DFT results

We ran harmonic transition-state theory on RPBE//rev-vdW-DF2 on the reaction CHC(O)CHC(O)O* → CC(O)CHC(O)O* + H* on Rh(100) and found that its lg(k_fwd/s⁻¹) at 200 °C is 7.2, its lg(k_fwd/s⁻¹) at 300 °C is 8.3, its lg(k_fwd/s⁻¹) at 400 °C is 9.1 and its 300 °C reverse rate constant per site at unit coverages, log10(k/s⁻¹) is 4.5.

When chlorine-assisted activation H₂* + Cl* → HCl* + H* on Ir(111) precovered with 7.8 Cl per nm² (surface cell area 1.03 nm²) is calculated with harmonic transition-state theory on rev-vdW-DF2 (remark: this method missed its lab check on clean surfaces' barriers; the layer rearranges into a higher form than its reference, and a lower one may exist; the search may have missed a lower arrangement of the layer), the log10 of the site-normalized forward rate constant in s⁻¹ at unit coverages, 200 °C is 9.4, the log10 of the site-normalized forward rate constant in s⁻¹ at unit coverages, 300 °C is 10.0, the log10 of the site-normalized forward rate constant in s⁻¹ at unit coverages, 400 °C is 10.4 and the 300 °C reverse rate constant per site at unit coverages, log10(k/s⁻¹) is 7.5.

When surface reaction W(CH₃)₆* → W(CH₃)₅* + CH₃* over Si-terminated tetragonal WSi₂(112) pre-covered by 6.4 Cl atoms per square nanometre (surface cell area 1.24 nm²) is calculated with harmonic transition-state theory on optB88-vdW//rev-vdW-DF2 (remark: the same calculation in rev-vdW-DF2 missed its lab check on clean surfaces' barriers; the surface itself rearranges; an adsorbed state may be short-lived; only a state on top of the layer, and a chemisorbed one may have been missed; the layer has a lower arrangement that the search missed; the layer rearranges into a higher form than its reference, and a lower one may exist; may include a further rebuilding of the surface; no saddle, as the path falls straight to the products; may be too fast, as any rise to the separated fragments isn't counted; further bonds break past the saddle), the lg(k_fwd/s⁻¹) at 200 °C is 11.5, the lg(k_fwd/s⁻¹) at 300 °C is 11.5 and the lg(k_fwd/s⁻¹) at 400 °C is 11.5.

When the reaction Ru(C6H6)(chd)* → Ru(C6H6)* + chd* on Al-terminated RuAl(100) precovered with 22.3 Ru per nm² (1.61 nm² cell, chd: 1,3-cyclohexadiene) is calculated with harmonic transition-state theory on rev-vdW-DF2 (remark: this method missed its lab check on clean surfaces' barriers; the surface itself rearranges; an adsorbate's ring lies on the surface, and has nearly left its metal; it may split as it lands; the search may have missed a lower arrangement of the layer; no saddle, and the path may rise further; may be too fast, as any rise to the separated fragments isn't counted), the lg(k_fwd/s⁻¹) at 200 °C is -4.8, the lg(k_fwd/s⁻¹) at 300 °C is -1.6 and the lg(k_fwd/s⁻¹) at 400 °C is 0.6.

We ran harmonic transition-state theory on optB88-vdW//rev-vdW-DF2 on the elementary step (CH₃)₃CNH₂* ⟶ CH₃C(CH₂)(CH₃)NH₂* + H* on a Ru(0001) surface precovered with 1,5-cyclooctadiene at 1.3 nm⁻² (1.59 nm² cell, cod: 1,5-cyclooctadiene) (remark: the same calculation in rev-vdW-DF2 missed its lab check on clean surfaces' barriers; may be too fast, as any rise to the separated fragments isn't counted) and found that its lg(k_fwd/s⁻¹) at 200 °C is 4.4, its lg(k_fwd/s⁻¹) at 300 °C is 5.8 and its lg(k_fwd/s⁻¹) at 400 °C is 6.9.

When loss of one H atom from adsorbed CH₃N(CH₂)CH₂ to the surface, forming CH₃N(CH)CH₂* and H*, on Al-terminated Ni₂Al₃(101̄1) is calculated with harmonic transition-state theory on optB88-vdW//rev-vdW-DF2 (remark: the same calculation in rev-vdW-DF2 missed its lab check on barriers), the lg(k_fwd/s⁻¹) at 200 °C is 2.0, the lg(k_fwd/s⁻¹) at 300 °C is 4.2, the lg(k_fwd/s⁻¹) at 400 °C is 5.7 and the 300 °C reverse rate constant per site at unit coverages, log10(k/s⁻¹) is 5.0.

When SiHCl₃* dissociation to SiCl₃* + H* on the (111) face of Si-terminated CoSi₂ carrying 0.7 diisopropyl-diazabutadiene per nm² (1.49 nm² cell, iPr-dad: 1,4-diisopropyl-1,4-diazabutadiene) is calculated with harmonic transition-state theory on r²SCAN+rVV10//rev-vdW-DF2 (remark: the same calculation in rev-vdW-DF2 missed its lab check on clean surfaces' barriers; DFT didn't follow the whole path; may be too fast, as any rise to the separated fragments isn't counted), the lg(k_fwd/s⁻¹) at 200 °C is 9.2, the lg(k_fwd/s⁻¹) at 300 °C is 9.7, the lg(k_fwd/s⁻¹) at 400 °C is 10.1 and the log₁₀ of the reaction probability per gas-surface collision at 300 °C, without blocking by the layer is -2.1.

When the dissociation of adsorbed SiH₃N(CH₃)₂ into adsorbed SiH₂N(CH₃)₂ and H on CO-precovered Ni/Si-terminated NiSi(111) (8.6 CO/nm²) (surface cell area 1.16 nm²) is calculated with harmonic transition-state theory on r²SCAN+rVV10//rev-vdW-DF2 (remark: the same calculation in rev-vdW-DF2 missed its lab check on clean surfaces' barriers; the surface itself rearranges; the barrier may be too high, as the path starts above the reactants' lowest state; the layer rearranges into a higher form than its reference, and a lower one may exist; may be too fast, as any rise to the separated fragments isn't counted), the lg(k_fwd/s⁻¹) at 200 °C is 1.9, the lg(k_fwd/s⁻¹) at 300 °C is 3.6 and the lg(k_fwd/s⁻¹) at 400 °C is 4.8.

We ran harmonic transition-state theory on rev-vdW-DF2 on the reaction CoCp(CO)2* → Co(cyclo[CCHCHCHCH])(CO)2* + H* on Co/Si-terminated CoSi(100) precovered with 20.5 Co per nm² (surface cell area 1.56 nm²) (remark: this method missed its lab check on clean surfaces' barriers; a pose with a barely broken bond is lower; an adsorbate's ring lies on the surface, and has nearly left its metal; an adsorbed state may be short-lived; it may split as it lands; may be too fast, as any rise to the separated fragments isn't counted) and found that its lg(k_fwd/s⁻¹) at 200 °C is 8.0, its lg(k_fwd/s⁻¹) at 300 °C is 8.7 and its lg(k_fwd/s⁻¹) at 400 °C is 9.3.

We ran harmonic transition-state theory on rev-vdW-DF2 on the elementary step CH₃CH₂I* → CH₃CHI* + H* on Mo(110) precovered with 2.3 cyclopentadienyl groups per nm² (surface cell area 1.75 nm²) (remark: this method missed its lab check on clean surfaces' barriers; only an estimate, as no saddle converged; may be too fast, as any rise to the separated fragments isn't counted; a reactant or product has no intact minimum; further bonds break past the saddle) and found that its lg(k_fwd/s⁻¹) at 200 °C is 10.4, its lg(k_fwd/s⁻¹) at 300 °C is 10.7 and its lg(k_fwd/s⁻¹) at 400 °C is 10.9.

When the reaction Ni(dmap)2* → Ni(CH3N(CH3)CH2C(CH3)O)(dmap)* + H* on Al/Ni-terminated NiAl(110) precovered with 11.0 H per nm² (1.64 nm² cell, dmap: 1-dimethylamino-2-propoxide) is calculated with harmonic transition-state theory on r²SCAN+rVV10//rev-vdW-DF2 (remark: the same calculation in rev-vdW-DF2 missed its lab check on clean surfaces' barriers; the saddle has no imaginary mode on a rigid slab; may be too fast, as any rise to the separated fragments isn't counted), the lg(k_fwd/s⁻¹) at 200 °C is -6.9, the lg(k_fwd/s⁻¹) at 300 °C is -3.6 and the lg(k_fwd/s⁻¹) at 400 °C is -1.3.

When Ti(CH₃)₂* dissociation to Ti(CH₃)* and CH₃* on the silicon-terminated (021) surface of C49-phase TiSi₂ (a < c < b setting) is calculated with harmonic transition-state theory on RPBE//rev-vdW-DF2 (remark: a bond is so stretched that an adsorbate may be little more than its pieces), the lg(k_fwd/s⁻¹) at 200 °C is 12.8, the lg(k_fwd/s⁻¹) at 300 °C is 12.7 and the lg(k_fwd/s⁻¹) at 400 °C is 12.7.

When CH₃CHCHC* → CH₂CHCHC* + H* on the Mo/Si-terminated (110) surface of tetragonal MoSi₂ is calculated with harmonic transition-state theory on rev-vdW-DF2 (remark: this method missed its lab check on barriers), the lg(k_fwd/s⁻¹) at 200 °C is 2.0, the lg(k_fwd/s⁻¹) at 300 °C is 3.8, the lg(k_fwd/s⁻¹) at 400 °C is 5.2 and the 300 °C reverse rate constant per site at unit coverages, log10(k/s⁻¹) is 6.3.

When Ni(CH₂CHCH₂)₂* dissociation to Ni(CH₂CHCH₂)* and CH₂CHCH₂* on the Si-terminated NiSi₂(111) surface at a precoverage of 5.2 I nm⁻² (surface cell area 1.15 nm²) is calculated with harmonic transition-state theory on RPBE//rev-vdW-DF2 (remark: may be too fast, as any rise to the separated fragments isn't counted; the reactant is unbound in this method, so this means little), the lg(k_fwd/s⁻¹) at 200 °C is 12.8, the lg(k_fwd/s⁻¹) at 300 °C is 12.9 and the lg(k_fwd/s⁻¹) at 400 °C is 13.0.

We ran harmonic transition-state theory on RPBE//rev-vdW-DF2 on the reaction Ni(CH2CHCH2)(Cp)* → Ni(CH2CCH2)(Cp)* + H* on Ni-terminated δ-Ni2Si(100) (axes b < a < c) precovered with 1.9 CH2CHCH2 per nm² (surface cell area 1.05 nm²) (remark: the layer rearranges into a higher form than its reference, and a lower one may exist; an adsorbate's ring lies on the surface, and has nearly left its metal; close to its periodic image, so may depend on the cell's size; DFT didn't follow the whole path; may be too fast, as any rise to the separated fragments isn't counted; the reactant is unbound in this method, so this means little) and found that its lg(k_fwd/s⁻¹) at 200 °C is 0.1, its lg(k_fwd/s⁻¹) at 300 °C is 2.4 and its lg(k_fwd/s⁻¹) at 400 °C is 4.0.

When the reaction HfCp2Cl2* + SiCl3* → HfCp2Cl* + SiCl4* on Si-terminated HfSi(210) (axes b < c < a) is calculated with harmonic transition-state theory on optB88-vdW//rev-vdW-DF2 (remark: the same calculation in rev-vdW-DF2 missed its lab check on barriers; only an estimate, as no saddle converged; further bonds break past the saddle), the log10 of the site-normalized forward rate constant in s⁻¹ at unit coverages, 200 °C is -11.7, the log10 of the site-normalized forward rate constant in s⁻¹ at unit coverages, 300 °C is -7.3 and the log10 of the site-normalized forward rate constant in s⁻¹ at unit coverages, 400 °C is -4.2.

When the reaction Al(acac)I2* → AlI2* + acac* on Al/Cu-terminated η2-CuAl(001) (axes b < c < a) (acac: acetylacetonate) is calculated with harmonic transition-state theory on RPBE//rev-vdW-DF2, the lg(k_fwd/s⁻¹) at 200 °C is 11.8, the lg(k_fwd/s⁻¹) at 300 °C is 12.4, the lg(k_fwd/s⁻¹) at 400 °C is 12.9, the 300 °C reverse rate constant per site at unit coverages, log10(k/s⁻¹) is 9.7 and the log10 of the reactive sticking probability at 300 °C is -4.4.